First-principles data

Q: What does rev-vdW-DF2 give for Ir(CH2CHCH2)(CO)3 on H-precovered Ir(211) (5.5 H/nm²) (1.82 nm² surface supercell) (remark: an adsorbed state may be short-lived; only a state on top of the layer, and a chemisorbed one may have been missed; it may split as it lands)?
A: The longest Ir-C bond length within the adsorbate is 2.24 Å, the C-C bond length within the adsorbate is 1.43 Å and the longest C-O bond length within the adsorbate is 1.16 Å.